Computed values

According to r2SCAN, the Sn2AuPd (10-10) surface (space group No. 164) (11.0 Å thick film) (remark: doubtful: the k-mesh, or the interpolation on it, may be too coarse) has an electronic density of states near the Fermi level (within about 0.2 eV) of 0.497 states/eV per atom.
At the PBE level, Sr2AsH (space group P4/mmm) (under -1% of biaxial strain in the (001) plane (on the ordered crystal's own axes)) shows a lattice parameter a of 5.045 Å and a c-axis lattice parameter of 4.127 Å.